Computed values

Ce1 Li3 Pu2 Se6 (C2/m)
functional: r2SCAN shifted to the HSE06 gap
refractive index (589 nm, nearly ⊥ ab plane): 2.30
refractive index along the b axis at 589 nm: 2.50
principal refractive index at 589 nm (6° from a): 2.50